SrMg(110) (Pm-3m)/La2Hf2O7(110) (Fd-3m) contact
functional: r2SCAN+rVV10 with HSE06 band edges
remark: this method failed a lab check: a barrier's change between two metals on one substrate
electron Schottky barrier: 1.21 eV
hole Schottky barrier: 4.69 eV

R-3m PtCoO2(01-12) on P63/mmc CuScO2(10-10)
functional: r2SCAN+rVV10 with HSE06 band edges
remark: this method failed a lab check: a barrier's change between two metals on one substrate
electron Schottky barrier: 2.19 eV
hole Schottky barrier: 1.46 eV

Pt(111) (Fm-3m)/ZrRu(111) (Pm-3m) stack, fit 2
functional: r2SCAN+rVV10
ideal work of separation (W_sep): 4.69 J/m²
minimum distance across the interface d_min: 2.64 angstrom
V_CPD: 1.71 eV

Co2Si(001) (Pnma)/Ta2O5(100) (C2/c) stack
functional: r2SCAN+rVV10
remark: this method failed a lab check: work of separation
ideal work of separation (W_sep): 1.33 J/m²

TaP(103) (I41md)/ScAlN2(010) (Pmc21) [wurtzite (10-10)] stack, fit 3
functional: r2SCAN+rVV10
minimum distance across the interface d_min: 1.76 angstrom
interfacial dipole: 2.68 eV

BN(110) (F-43m)/ZrO2(111) (Fm-3m) stack, fit 2
functional: r2SCAN+rVV10
ideal work of separation (W_sep): 1.02 J/m²
minimum distance across the interface d_min: 1.47 angstrom
interfacial dipole: 0.911 eV

BaMg2P2(0001) (P-3m1)/GaSb(111)B (F-43m) stack, fit 2
functional: r2SCAN+rVV10
ideal work of separation (W_sep): 1.17 J/m²
minimum distance across the interface d_min: 2.41 angstrom
interfacial dipole: -1.52 eV

ZrSiTe/ML GeS
functional: r2SCAN+rVV10 with HSE06 band edges
remark: this method failed a lab check: a barrier's change between two contacts, against spectra
electron Schottky barrier: 1.72 eV
hole Schottky barrier: 0.679 eV